Calculations on Ni single atom + V_Se(top) + V_Se(bottom), same column, in free-standing 1H-WSe₂ monolayer (at the saddle point for penetration through the sheet) with r2SCAN+rVV10 yield a distance from the sheet's mid-plane of 0.82 Å, a Bader partial charge of nickel of -0.56 e, a Hirshfeld magnetic moment of Ni of 0.00 μ_B, a total magnetic moment of 0 μ_B, a shortest nickel–tungsten distance of 2.25 Å and a sheet deformation energy of 2.83 eV.
With r2SCAN meta-GGA, we obtain for an In atom (with a share of the trapped electrons; neighbours O at 2.18, 2.20, 2.25 and 2.29 Å; nearest metal In at 2.93 Å; 4.2 Å from the defect) at interstitial H (charge -1; as a hydroxyl; nearest metals In at 2.6 Å, In at 2.7 Å, In at 3.0 Å, In at 3.2 Å and In at 3.2 Å) in non-crystalline In₂O₃ (remark: not checked against measurements; a learned potential made the glass; it may ionize in a larger cell; metals trap two of the electrons, and in HSE06 such forms are almost never as stable as charge +1; includes a lasting rearrangement of the glass; without the cell's charged background, about 0.2 eV higher per unit of positive charge; with the core hole its sign may differ) an initial-state ΔBE(In 1s) vs. the In mean in the defect-free film of 0.44 eV and a defect-induced initial-state shift in the In 1s binding energy of the same atom of 0.42 eV.
With rev-vdW-DF2, we obtain for the step in which adsorbed RuOF₄ and adsorbed Al react to give adsorbed RuOF₃ and adsorbed AlF on Ru(0001) (remark: this method puts whole depositions too far uphill) an energy of reaction with all species adsorbed separately of -2.05 eV.
Calculations on the reaction O-H* + MoCl5 → O-MoCl4* + HCl at a full inhibitor layer of CF3C2H4SH (bound by CF3C2H4SH + OH* → C3H4SF3* + H2O; 2.7 per nm²), less one molecule per cell, on amorphous Al₂O₃ with 7.2×10¹⁴ OH/cm² (cell footprint 1.11 nm², gas pressure set to 10 Pa) with transition-state theory on rev-vdW-DF2//r2SCAN+rVV10 (remark: not checked against measurements; an unconfirmed saddle; one patch of a glass that a learned potential made; the slab has a lower form; with estimated vibrations) yield a log10(k/s⁻¹) from the adsorbed state at 400 °C of 1.7.
Calculations on CH₃CHC* → CH₂CHC* + H* on Co/Si-terminated CoSi(100) with harmonic transition-state theory on optB88-vdW//rev-vdW-DF2 (remark: the same calculation in rev-vdW-DF2 missed its lab check on barriers) yield a log10(kf/s⁻¹) at 200 °C of 6.6, a log10(kf/s⁻¹) at 300 °C of 7.6, a log10(kf/s⁻¹) at 400 °C of 8.4 and a log10(k_rev/s⁻¹) at 300 °C, per site at unit coverages of 9.0.
With LAK on r2SCAN geometries, we obtain for a Ga atom (bonded to 5 O at 1.89 to 1.99 Å) in a-InGaZnO₄ model prepared by cooling at 270 K/ps (melt-quench model no. 4, without defects) (remark: such values missed their lab check; a learned potential made the glass) a C_Q (e²qQ/h) of ⁷¹Ga of 14.5 MHz.
With HSE06 hybrid DFT, we obtain for a vacancy of Hf in monoclinic HfO2 [P21/c] (net spin 1 μB at charge +1 and 0 μB at charge 0) (remark: the same atoms are lower as another defect; the host also self-traps holes; such energies were too low in their lab check) a vertical absorption energy for exciting a valence band electron to the defect at charge +1 of 2.28 eV.
Calculations on Cu on C's site in 4H-SiC [P63mc] (4H polytype, quasi-cubic (k) C site, charge +3, Cu relaxed off the site, no free-carrier scattering, 1e20 defects/cm³, 300 K, relaxation-time approximation) with r2SCAN + T-matrix and Boltzmann transport (remark: this method missed its lab check on dopants that give free carriers; the defect's scattering is probably a little low; may not be converged in the phonon mesh) yield a frequency below which phonons carry 50% of the heat of 2.4 THz and a phonon mean-free-path threshold below which 50% of heat conduction occurs of 930 nm.
With LAK on r2SCAN geometries, we obtain for an O atom (neighbours Ga at 1.83 Å (which has 4 O), Ga at 1.90 Å (4 O), In at 2.16 Å (5 O); 2.46 Å from the defect) at an O vacancy (charge +1; the missing O was bonded to 1 In and 2 Ga; nearest metals Ga at 2.1 Å, In at 2.1 Å, Ga at 2.6 Å, Ga at 2.9 Å and Ga at 3.4 Å) in a-In-Ga-O (cation ratio In:Ga = 1:5) (remark: a learned potential made the glass; it may ionize in a larger cell; this form is never the stable one in HSE06) a s contribution to the local spin moment in the PAW sphere of 0.015 electrons and a p spin population ρp inside the atom's PAW sphere of 0.045 electrons.
With LAK on r2SCAN geometries, we obtain for a Ga atom (neighbours O at 1.85, 1.92, 1.93, 1.95 and 1.97 Å; nearest metal Ga at 2.84 Å; 5.08 Å from the defect) at an O vacancy (charge +1; the missing O was bonded to 4 Ga; nearest metals Ga at 1.8 Å, Ga at 2.2 Å, Ga at 2.2 Å, Ga at 2.3 Å and Ga at 3.4 Å) in non-crystalline Ga₂O₃ (remark: a learned potential made the glass; this form is never the stable one in HSE06) a s contribution to the local spin moment in the PAW sphere of 0.003 electrons, a p spin population ρp inside the atom's PAW sphere of 0.003 electrons and a d component of the site-projected spin magnetisation (PAW sphere) of 0.001 electrons.
Calculations on Ca1 Ge2 Pt1 [Immm] (a is the shortest and c the longest lattice vector) with r2SCAN meta-GGA yield a unit-cell parameter a of 4.420 Å, a b lattice parameter of 8.852 Å and a lattice constant c of 16.103 Å.
With r2SCAN-D4/SMD//B3LYP-D4 with no outer waters, we obtain for the aqueous equilibrium [ReO2F2(OH)(H2O)] + HF ⇌ [ReO2F3(H2O)] + H2O (remark: not checked against measurements, and ωB97M-V/SMD's mean absolute error on binding constants is 8.1 log units) a common logarithm of the reaction equilibrium constant at 25 °C of 0.8.
Calculations on monoclinic (P21/c) HfO2 with N on 9.38% of the anion sites and compensating vacancies on 4.69% of the O sites (stress-free, Hf32O55N6 cell) with DFT (PBEsol) (remark: not checked against measurements) yield a pseudocubic short-axis length of 5.109 Å, an intermediate pseudocubic lattice parameter of 5.152 Å and a longest pseudocubic axis of 5.267 Å.
Calculations on Sn on In's site with added H near the interface of amorphous HfO2 on amorphous In3GaZn2O8 (3.1 Å into the amorphous In3GaZn2O8 from interface 1) with HISS (remark: one site in one model; shallow levels aren't counted) yield a charge state stable throughout the band gap of amorphous In₃GaZn₂O₈ of 2 e.
With ωB97M-V//ωB97X-D3(BJ), we obtain for the gas-phase dissociation ScCl3(NHMe2) → ScCl3 + HNMe2 (remark: not checked against measurements) a bond strength (BDE, 0 K) of 1.80 eV.
With r2SCAN meta-GGA, we obtain for a cadmium dopant on a silicon site in α-quartz silicon(IV) oxide [P3₂21] (spin state with total moment 1 μB for defect charge +1 and 0 μB for defect charge 0) (remark: it has rearranged away from the named sites; the same atoms are lower as another defect; from an extrapolated curve; such barriers missed their lab check, and real ones can be far lower) a classical hole trapping barrier from configuration-coordinate potential energy curves, defect charge 0 before capture of 0.01 eV and a nonradiative hole capture barrier in the Marcus approximation, charge state 0 before capture of 0.02 eV.